DFT results

| Formula | Symmetry | System | Method | Largest spin moment on one atom [μB] |
|---|---|---|---|---|
| Mn₂Se₃ | R3̄c | on the lattice of Mn2S3 | DFT-HSE06 | 3.191 |